formula & symmetry & system & functional & result \\
\hline
CaMg$_5$La$_2$ & I4/mmm & - & mTASK & D(E) averaged from about 0.2 eV below to about 0.2 eV above E$_F$ 0.446 states/eV per atom \\
BaPdGa & P2$_1$3 & (110) face, 9.6 Å thick layer & HSE06 & D(E) averaged from about 0.2 eV below to about 0.2 eV above E$_F$ 0.532 states/eV per atom \\
SrZn2AlSi & I4mm & - & HSE12s & D(E) averaged from about 0.2 eV below to about 0.2 eV above E$_F$ 0.203 states/eV per atom \\
CeCoGe & P4/nmm & - & PBEsol & D(E) averaged from about 0.2 eV below to about 0.2 eV above E$_F$ 1.668 states/eV per atom; DOS spin polarization near E$_F$ 72.80 %; largest atomic spin magnetic moment 0.619 μ_B \\